Calculations on the removal of one surface atom as CuBr(g) on Cu(100) slab, initially bare, with Br surface coverage of 11.8 atoms per square nanometre (1.01 nm² surface cell) with RPBE//r2SCAN+rVV10 (remark: not checked against measurements; a rebuilt layer, which a real surface needn't reach; an upper bound) yield a removal energy (at the easiest site found, with any ligands taken from the surface) of 1.57 eV.